{"compound": "Ir0.492Co0.508", "space_group": "Fm-3m", "system": "random alloy", "method": "r²SCAN", "mean nearest neighbour distances (Ir–Ir) [Å]": 2.65, "mean nearest neighbour distances (Ir–Co) [Å]": 2.63, "mean nearest neighbour distances (Co–Co) [Å]": 2.58}
{"compound": "Y2MoMnO7", "space_group": "Fd-3m", "system": "randomly substituted solid solution", "method": "r²SCAN+U", "mean nearest neighbour distances (Mo–O) [Å]": 1.98, "mean nearest neighbour distances (Mn–O) [Å]": 2.02}
{"compound": "Y1.5In4.5WO12", "space_group": "R-3", "system": "random alloy", "method": "r²SCAN", "mean nearest neighbour distances (Y–O) [Å]": 2.28, "mean nearest neighbour distances (In–O) [Å]": 2.21}
{"compound": "SrxNi1−xO (x = 0.938)", "space_group": "Fm-3m", "system": "randomly substituted solid solution", "method": "r²SCAN", "mean nearest neighbour distances (Sr–O) [Å]": 2.58, "mean nearest neighbour distances (Ni–O) [Å]": 2.59}
{"compound": "MgxZn1−xSe (x = 0.889)", "space_group": "F-43m", "system": "randomly substituted solid solution", "method": "r²SCAN+rVV10", "mean nearest neighbour distances (Mg–Se) [Å]": 2.56, "mean nearest neighbour distances (Zn–Se) [Å]": 2.47}
{"compound": "FeNiMnAl", "space_group": "I4/mmm", "system": "random alloy", "method": "r²SCAN", "mean nearest neighbour distances (Ni–Al) [Å]": 2.51}
{"compound": "CuAl0.125Ga0.875Te2", "space_group": "I-42d", "system": "random alloy", "method": "r²SCAN+rVV10", "mean nearest neighbour distances (Al–Te) [Å]": 2.63, "mean nearest neighbour distances (Ga–Te) [Å]": 2.64}
{"compound": "Cu2ZnSn0.375Ge0.625S4", "space_group": "Pmn21", "system": "randomly substituted solid solution", "method": "r²SCAN", "mean nearest neighbour distances (Sn–S) [Å]": 2.42, "mean nearest neighbour distances (Ge–S) [Å]": 2.26}